Q: What does HSE06 ΔSCF on r²SCAN+rVV10 geometries give for an O atom (in C3H6O; bonded to C, and to Si of the surface) of reacted acetone (inserted into a surface Si-O bond) on dried amorphous SiO2, with strained, exposed Si and 1.4 free OH per nm² (coverage 0.69 per nm²) (remark: its lab check passed, but had no case like this; one small patch, and a learned potential made the glass; the surface is metastable, as it has a lower form; other products may be lower)?
A: The binding energy E_b of the oxygen 1s level with respect to the vacuum level of the surface without adsorbates (calibrated to one measured line) is 537.92 eV and the ΔBE(O 1s) vs. the substrate peak is -0.24 eV.